Computed values

Compound, Symmetry, Functional, Result
V4CrS8, P63/mmc, r2SCAN meta-GGA, largest spin magnetic moment in an atom-centered sphere 2.68 μB; total energy of the lowest non-AM ordering minus that of the lowest AM ordering -27 meV per magnetic atom
Ti4Pd5Ag, P4/mmm, r2SCAN meta-GGA, largest spin magnetic moment in an atom-centered sphere 0.65 μB
FeCa6N5, P63/mcm, r2SCAN meta-GGA, largest spin magnetic moment in an atom-centered sphere 2.16 μB
Pd8Mn2As, P4/mmm, r2SCAN meta-GGA, largest spin magnetic moment in an atom-centered sphere 4.21 μB
InLa4Ge, C2/c, r2SCAN meta-GGA, largest spin magnetic moment in an atom-centered sphere 0.18 μB; total energy of the lowest non-AM ordering minus that of the lowest AM ordering -5.1 meV per magnetic atom
MnNa2GeO4, Pc, r²SCAN+U, largest spin magnetic moment in an atom-centered sphere 4.04 μB; total energy of the lowest non-AM ordering minus that of the lowest AM ordering -0.8 meV per magnetic atom
Cu5CoY6, Immm, r2SCAN meta-GGA, largest spin magnetic moment in an atom-centered sphere 1.56 μB
Al2NiBr8, C2/c, r²SCAN+U+rVV10, largest spin magnetic moment in an atom-centered sphere 1.64 μB
BaNp(PO4)2, C2/c, r²SCAN+U, largest spin magnetic moment in an atom-centered sphere 2.67 μB
Rb2PtF8, C2/m, r2SCAN meta-GGA, largest spin magnetic moment in an atom-centered sphere 0.48 μB
RuCaRbCl6, P312, r²SCAN+rVV10, largest spin magnetic moment in an atom-centered sphere 0.75 μB
Ga3Cr4Sc2C3, C2/c, r2SCAN meta-GGA, largest spin magnetic moment in an atom-centered sphere 1.48 μB; total energy of the lowest non-AM ordering minus that of the lowest AM ordering -40 meV per magnetic atom